Simulation summary

[r²SCAN+rVV10//rev-vdW-DF2] *NH3 + *O → *NH2 + *OH on Ir(100) (remark: the same calculation in rev-vdW-DF2 missed its lab check; a lower minimum lies just before the saddle): activation energy relative to the separately adsorbed reactants = 0.50 eV